Computed values

bare Mo(110) versus hydroxylated monoclinic HfO2(-111), with 2.3 terminal OH and 2.3 bridging OH per nm², initial uptake of MoF6 with no inhibitor, precursor at 10 Pa; transition-state theory on r²SCAN+rVV10 (no better than guessing on published processes) (remark: this method missed its lab check on sticking probabilities; first steps on ideal surfaces, not a film's selectivity; the reference surface relaxed to a lower form; this approach missed its lab check on selectivity; uptake on Mo(110) may be too high; uptake on crystalline HfO2 may be too high); log10 of the uptake rate on Mo(110) over that on crystalline HfO2 (250 °C) 0.0; log10 of the uptake rate on Mo(110) over that on crystalline HfO2 (400 °C) 0.0; log10 of the uptake rate on Mo(110) over that on crystalline HfO2 (550 °C) 0.0